Computed values

At the a collision-limit estimate on CCSD(T)//PBE0-D3(BJ) level, the gas-phase reaction [BaMe2]2 → 2 BaMe2 (remark: not checked against measurements) shows a log10 of the upper limit to the high-pressure-limit rate constant (s⁻¹) at 200 °C of -2.4, a log10 of the upper limit to the high-pressure-limit rate constant (s⁻¹) at 300 °C of 1.4 and a log10 of the upper limit to the high-pressure-limit rate constant (s⁻¹) at 400 °C of 4.1.
At the a collision-limit estimate on PBE0-D3(BJ) level, the gas-phase reaction SiMe3(OiPr) → SiMe2(OiPr) + Me (remark: not checked against measurements) shows a log10 of the upper limit to the high-pressure-limit rate constant (s⁻¹) at 200 °C of -22.6, a log10 of the upper limit to the high-pressure-limit rate constant (s⁻¹) at 300 °C of -15.4 and a log10 of the upper limit to the high-pressure-limit rate constant (s⁻¹) at 400 °C of -10.3.
According to a collision-limit estimate on r²SCAN-D4//PBE0-D3(BJ), the gas-phase reaction ZrF3(OH) → ZrF3 + OH (remark: not checked against measurements) has a log10 of the upper limit to the high-pressure-limit rate constant (s⁻¹) at 200 °C of -40.7, a log10 of the upper limit to the high-pressure-limit rate constant (s⁻¹) at 300 °C of -30.7 and a log10 of the upper limit to the high-pressure-limit rate constant (s⁻¹) at 400 °C of -23.6.
According to a collision-limit estimate on PBE0-D3(BJ), the gas-phase reaction TaCl(NMe2)4 → TaCl(NMe2)3 + NMe2 (remark: not checked against measurements) has a log10 of the upper limit to the high-pressure-limit rate constant (s⁻¹) at 200 °C of -10.5, a log10 of the upper limit to the high-pressure-limit rate constant (s⁻¹) at 300 °C of -5.2 and a log10 of the upper limit to the high-pressure-limit rate constant (s⁻¹) at 400 °C of -1.5.
According to a collision-limit estimate on CCSD(T)//PBE0-D3(BJ), the gas-phase reaction Co(MeCp)(C2H4)2 → Co(MeCp)(C2H4) + C2H4 (remark: not checked against measurements; a large T1 diagnostic) has a log10 of the upper limit to the high-pressure-limit rate constant (s⁻¹) at 200 °C of 7.2, a log10 of the upper limit to the high-pressure-limit rate constant (s⁻¹) at 300 °C of 9.4 and a log10 of the upper limit to the high-pressure-limit rate constant (s⁻¹) at 400 °C of 10.9.
At the a collision-limit estimate on PBE0-D3(BJ) level, the gas-phase reaction Ru(EtCp)(dmpd) → Ru(EtCp) + dmpd (dmpd: 2,4-dimethylpentadienyl) (remark: not checked against measurements) shows a log10 of the upper limit to the high-pressure-limit rate constant (s⁻¹) at 200 °C of -33.2, a log10 of the upper limit to the high-pressure-limit rate constant (s⁻¹) at 300 °C of -23.6 and a log10 of the upper limit to the high-pressure-limit rate constant (s⁻¹) at 400 °C of -16.8.
At the a collision-limit estimate on ωB97M(2)//PBE0-D3(BJ) level, the gas-phase reaction BH3(thf) → BH3 + THF (thf: tetrahydrofuran) (remark: not checked against measurements) shows a log10 of the upper limit to the high-pressure-limit rate constant (s⁻¹) at 200 °C of 8.0, a log10 of the upper limit to the high-pressure-limit rate constant (s⁻¹) at 300 °C of 9.6 and a log10 of the upper limit to the high-pressure-limit rate constant (s⁻¹) at 400 °C of 10.8.
According to a collision-limit estimate on CCSD(T)//PBE0-D3(BJ), the gas-phase reaction SiH2Me2 → SiH2Me + Me (remark: not checked against measurements) has a log10 of the upper limit to the high-pressure-limit rate constant (s⁻¹) at 200 °C of -22.5, a log10 of the upper limit to the high-pressure-limit rate constant (s⁻¹) at 300 °C of -15.3 and a log10 of the upper limit to the high-pressure-limit rate constant (s⁻¹) at 400 °C of -10.3.
At the a collision-limit estimate on PBE0-D3(BJ) level, the gas-phase reaction ZrCl3(acac) → ZrCl2(acac) + Cl (acac: acetylacetonato) (remark: not checked against measurements) shows a log10 of the upper limit to the high-pressure-limit rate constant (s⁻¹) at 200 °C of -27.4, a log10 of the upper limit to the high-pressure-limit rate constant (s⁻¹) at 300 °C of -19.7 and a log10 of the upper limit to the high-pressure-limit rate constant (s⁻¹) at 400 °C of -14.4.
According to a collision-limit estimate on ωB97M-V//PBE0-D3(BJ), the gas-phase reaction ZnMeCl → ZnCl + Me (remark: not checked against measurements) has a log10 of the upper limit to the high-pressure-limit rate constant (s⁻¹) at 200 °C of -17.1, a log10 of the upper limit to the high-pressure-limit rate constant (s⁻¹) at 300 °C of -11.0 and a log10 of the upper limit to the high-pressure-limit rate constant (s⁻¹) at 400 °C of -6.7.
At the a collision-limit estimate on CCSD(T)//PBE0-D3(BJ) level, the gas-phase reaction WHCl5 → WCl5 + H (remark: not checked against measurements; spin-orbit coupling is treated only roughly) shows a log10 of the upper limit to the high-pressure-limit rate constant (s⁻¹) at 200 °C of 0.6, a log10 of the upper limit to the high-pressure-limit rate constant (s⁻¹) at 300 °C of 3.3 and a log10 of the upper limit to the high-pressure-limit rate constant (s⁻¹) at 400 °C of 5.1.
According to a collision-limit estimate on r²SCAN-D4//PBE0-D3(BJ), the gas-phase reaction GaMe2(NEtMe) → GaMe(NEtMe) + Me (remark: not checked against measurements) has a log10 of the upper limit to the high-pressure-limit rate constant (s⁻¹) at 200 °C of -14.6, a log10 of the upper limit to the high-pressure-limit rate constant (s⁻¹) at 300 °C of -8.9 and a log10 of the upper limit to the high-pressure-limit rate constant (s⁻¹) at 400 °C of -4.9.
According to a collision-limit estimate on PBE0-D3(BJ), the gas-phase reaction AlMe2(OiPr) → AlMe2 + OiPr (remark: not checked against measurements) has a log10 of the upper limit to the high-pressure-limit rate constant (s⁻¹) at 200 °C of -32.3, a log10 of the upper limit to the high-pressure-limit rate constant (s⁻¹) at 300 °C of -23.3 and a log10 of the upper limit to the high-pressure-limit rate constant (s⁻¹) at 400 °C of -17.0.
At the a collision-limit estimate on ωB97M-V//PBE0-D3(BJ) level, the gas-phase reaction SnCl4(thf) → SnCl4 + THF (thf: tetrahydrofuran) (remark: not checked against measurements) shows a log10 of the upper limit to the high-pressure-limit rate constant (s⁻¹) at 200 °C of 12.1.
According to a collision-limit estimate on CCSD(T)//PBE0-D3(BJ), the gas-phase reaction TeHCl → TeH + Cl (remark: not checked against measurements; spin-orbit coupling is treated only roughly) has a log10 of the upper limit to the high-pressure-limit rate constant (s⁻¹) at 200 °C of -10.8, a log10 of the upper limit to the high-pressure-limit rate constant (s⁻¹) at 300 °C of -6.2 and a log10 of the upper limit to the high-pressure-limit rate constant (s⁻¹) at 400 °C of -3.0.
At the a collision-limit estimate on ωB97M-V//PBE0-D3(BJ) level, the gas-phase reaction BiMe2(OtBu) → BiMe2 + OtBu (remark: not checked against measurements) shows a log10 of the upper limit to the high-pressure-limit rate constant (s⁻¹) at 200 °C of -9.0, a log10 of the upper limit to the high-pressure-limit rate constant (s⁻¹) at 300 °C of -4.0 and a log10 of the upper limit to the high-pressure-limit rate constant (s⁻¹) at 400 °C of -0.6.
At the a collision-limit estimate on r²SCAN-D4//PBE0-D3(BJ) level, the gas-phase reaction ZnMe(OtBu) → Zn(OtBu) + Me (remark: not checked against measurements) shows a log10 of the upper limit to the high-pressure-limit rate constant (s⁻¹) at 200 °C of -14.8, a log10 of the upper limit to the high-pressure-limit rate constant (s⁻¹) at 300 °C of -9.1 and a log10 of the upper limit to the high-pressure-limit rate constant (s⁻¹) at 400 °C of -5.1.
According to a collision-limit estimate on CCSD(T)//PBE0-D3(BJ), the gas-phase reaction [ZnMe(OAc)]2 → 2 ZnMe(OAc) (remark: not checked against measurements) has a log10 of the upper limit to the high-pressure-limit rate constant (s⁻¹) at 200 °C of 8.7, a log10 of the upper limit to the high-pressure-limit rate constant (s⁻¹) at 300 °C of 10.5 and a log10 of the upper limit to the high-pressure-limit rate constant (s⁻¹) at 400 °C of 11.7.
At the a collision-limit estimate on r²SCAN-D4//PBE0-D3(BJ) level, the gas-phase reaction [AgI]2 → 2 AgI (remark: not checked against measurements) shows a log10 of the upper limit to the high-pressure-limit rate constant (s⁻¹) at 200 °C of -4.8, a log10 of the upper limit to the high-pressure-limit rate constant (s⁻¹) at 300 °C of -1.0 and a log10 of the upper limit to the high-pressure-limit rate constant (s⁻¹) at 400 °C of 1.7.
According to a collision-limit estimate on r²SCAN-D4//PBE0-D3(BJ), the gas-phase reaction CrCp(CO)2(NO) → CrCp(CO)2 + NO (remark: not checked against measurements) has a log10 of the upper limit to the high-pressure-limit rate constant (s⁻¹) at 200 °C of -15.5, a log10 of the upper limit to the high-pressure-limit rate constant (s⁻¹) at 300 °C of -9.3 and a log10 of the upper limit to the high-pressure-limit rate constant (s⁻¹) at 400 °C of -5.0.
According to a collision-limit estimate on PBE0-D3(BJ), the gas-phase reaction SnH3Et → SnH3 + Et (remark: not checked against measurements) has a log10 of the upper limit to the high-pressure-limit rate constant (s⁻¹) at 200 °C of -9.7, a log10 of the upper limit to the high-pressure-limit rate constant (s⁻¹) at 300 °C of -4.8 and a log10 of the upper limit to the high-pressure-limit rate constant (s⁻¹) at 400 °C of -1.3.
At the a collision-limit estimate on CCSD(T)//PBE0-D3(BJ) level, the gas-phase reaction GeMe(OH)3 → Ge(OH)3 + Me (remark: not checked against measurements) shows a log10 of the upper limit to the high-pressure-limit rate constant (s⁻¹) at 200 °C of -20.0, a log10 of the upper limit to the high-pressure-limit rate constant (s⁻¹) at 300 °C of -13.2 and a log10 of the upper limit to the high-pressure-limit rate constant (s⁻¹) at 400 °C of -8.5.
According to a collision-limit estimate on ωB97M(2)//PBE0-D3(BJ), the gas-phase reaction AlMe3(PH3) → AlMe3 + PH3 (remark: not checked against measurements; at the collision or kT/h limit) has a log10 of the upper limit to the high-pressure-limit rate constant (s⁻¹) at 200 °C of 13.0 and a log10 of the upper limit to the high-pressure-limit rate constant (s⁻¹) at 300 °C of 13.1.
At the a collision-limit estimate on ωB97M-V//PBE0-D3(BJ) level, the gas-phase reaction SnMe3(CF3) → SnMe2(CF3) + Me (remark: not checked against measurements) shows a log10 of the upper limit to the high-pressure-limit rate constant (s⁻¹) at 200 °C of -13.9, a log10 of the upper limit to the high-pressure-limit rate constant (s⁻¹) at 300 °C of -8.2 and a log10 of the upper limit to the high-pressure-limit rate constant (s⁻¹) at 400 °C of -4.2.
At the a collision-limit estimate on ωB97M-V//PBE0-D3(BJ) level, the gas-phase reaction YCl3 → YCl2 + Cl (remark: not checked against measurements) shows a log10 of the upper limit to the high-pressure-limit rate constant (s⁻¹) at 200 °C of -40.5, a log10 of the upper limit to the high-pressure-limit rate constant (s⁻¹) at 300 °C of -30.4 and a log10 of the upper limit to the high-pressure-limit rate constant (s⁻¹) at 400 °C of -23.4.
According to a collision-limit estimate on ωB97M-V//PBE0-D3(BJ), the gas-phase reaction GaF2Cl → GaF2 + Cl (remark: not checked against measurements) has a log10 of the upper limit to the high-pressure-limit rate constant (s⁻¹) at 200 °C of -27.3, a log10 of the upper limit to the high-pressure-limit rate constant (s⁻¹) at 300 °C of -19.6 and a log10 of the upper limit to the high-pressure-limit rate constant (s⁻¹) at 400 °C of -14.3.
According to a collision-limit estimate on PBE0-D3(BJ), the gas-phase reaction GaF3(C2H4) → GaF3 + C2H4 (remark: not checked against measurements) has a log10 of the upper limit to the high-pressure-limit rate constant (s⁻¹) at 200 °C of 9.0, a log10 of the upper limit to the high-pressure-limit rate constant (s⁻¹) at 300 °C of 10.3 and a log10 of the upper limit to the high-pressure-limit rate constant (s⁻¹) at 400 °C of 11.2.
At the a collision-limit estimate on CCSD(T)//PBE0-D3(BJ) level, the gas-phase reaction [InMe2Br]2 → 2 InMe2Br (remark: not checked against measurements) shows a log10 of the upper limit to the high-pressure-limit rate constant (s⁻¹) at 200 °C of 4.9, a log10 of the upper limit to the high-pressure-limit rate constant (s⁻¹) at 300 °C of 7.4 and a log10 of the upper limit to the high-pressure-limit rate constant (s⁻¹) at 400 °C of 9.2.
According to a collision-limit estimate on CCSD(T)//PBE0-D3(BJ), the gas-phase reaction Ga(NCO)3 → Ga(NCO)2 + NCO (remark: not checked against measurements) has a log10 of the upper limit to the high-pressure-limit rate constant (s⁻¹) at 200 °C of -27.2, a log10 of the upper limit to the high-pressure-limit rate constant (s⁻¹) at 300 °C of -19.1 and a log10 of the upper limit to the high-pressure-limit rate constant (s⁻¹) at 400 °C of -13.5.
At the a collision-limit estimate on ωB97M(2)//PBE0-D3(BJ) level, the gas-phase reaction Rh(MeCp)(chd) → Rh(chd) + MeCp (chd: 1,3-cyclohexadiene) (remark: not checked against measurements; far from the other functionals; a structure keeps a stray imaginary mode) shows a log10 of the upper limit to the high-pressure-limit rate constant (s⁻¹) at 200 °C of -32.3, a log10 of the upper limit to the high-pressure-limit rate constant (s⁻¹) at 300 °C of -23.0 and a log10 of the upper limit to the high-pressure-limit rate constant (s⁻¹) at 400 °C of -16.4.
At the a collision-limit estimate on ωB97M(2)//PBE0-D3(BJ) level, the gas-phase reaction Sn(nacnac)2 → Sn(nacnac) + nacnac (nacnac: N,N'-dimethyl-2,4-pentanediiminato) (remark: not checked against measurements) shows a log10 of the upper limit to the high-pressure-limit rate constant (s⁻¹) at 200 °C of -11.6, a log10 of the upper limit to the high-pressure-limit rate constant (s⁻¹) at 300 °C of -5.8 and a log10 of the upper limit to the high-pressure-limit rate constant (s⁻¹) at 400 °C of -1.7.
According to a collision-limit estimate on PBE0-D3(BJ), the gas-phase reaction Ti(NMe2)3(dmae) → Ti(NMe2)3 + dmae (dmae: 2-dimethylaminoethoxo) (remark: not checked against measurements) has a log10 of the upper limit to the high-pressure-limit rate constant (s⁻¹) at 200 °C of -24.1, a log10 of the upper limit to the high-pressure-limit rate constant (s⁻¹) at 300 °C of -16.2 and a log10 of the upper limit to the high-pressure-limit rate constant (s⁻¹) at 400 °C of -10.7.